crystal	symmetry	case	method	result
Ag2PuBr8	C2/m	-	r2SCAN+rVV10 shifted to the HSE06 gap	direct absorption coefficient at 589 nm 7.0 per μm
Hf4Fe2Al5	P2/m, monoclinic	-	r2SCAN+SOC	orbital moment μ_L of Fe for b-axis magnetisation 0.034 μB; orbital contribution to the Fe magnetic moment with spins oriented along [1 0 −0.04] 0.046 μB
Mg6Pd5Au	Cmmm, orthorhombic	197Au Mössbauer spectrum	r2SCAN	Au quadrupole splitting 0.10 mm/s
In3Sn2	Immm, orthorhombic	-	r2SCAN	convex hull distance ΔE_hull 101 meV atom⁻¹
BaGa2Si2O8	C2/c, monoclinic	Sn-on-Ga substitution, Wyckoff site 8f, x = 0.08, y = 0.12, z = 0.53	r2SCAN with HSE06 band edges	(+1/0) CTL above the VBM 4.20 eV; (+1/0) CTL below the CBM 1.80 eV; (0/-1) CTL above the VBM 4.21 eV; (0/-1) CTL below the CBM 1.79 eV
Ba5Ti2N6	P-1, triclinic	holes	HSE06+SOC	maximum power factor per unit relaxation time (PF/τ) at 600 K 15 ×10¹⁰ W/(m K² s); maximum power factor per unit relaxation time (PF/τ) at 900 K 15 ×10¹⁰ W/(m K² s)
ZrMnPt6	P4/mmm, tetragonal	-	r2SCAN+SOC	orbital moment per Mn atom (M ∥ c) 0.026 μB; orbital moment of Mn for a-axis magnetisation 0.023 μB
HgFe2Br8	C2/m, monoclinic	-	r2SCAN+U+rVV10	electric field gradient V_zz at Hg 7.00 ×10²¹ V/m²; EFG asymmetry (Hg) 0.54; unsigned quadrupole coupling constant (QCC) of Hg 65.5 MHz; highest Hg NQR frequency 34.3 MHz